First-principles data

| crystal | symmetry | system | functional | result |
|---|---|---|---|---|
| Co3Ti4 | R-3, rhombohedral | Nb(Ti) (next to 7 Co and 7 Ti), 1 of 16 replaced | MACE-MPA-0 (machine-learned potential) | substitution energy E_sub 0.62 eV |
| As2Cs4Zn | R-3m, rhombohedral | (11-20)-oriented surface, thickness t = 12.3 Å | r²SCAN | electron affinity 1.47 eV |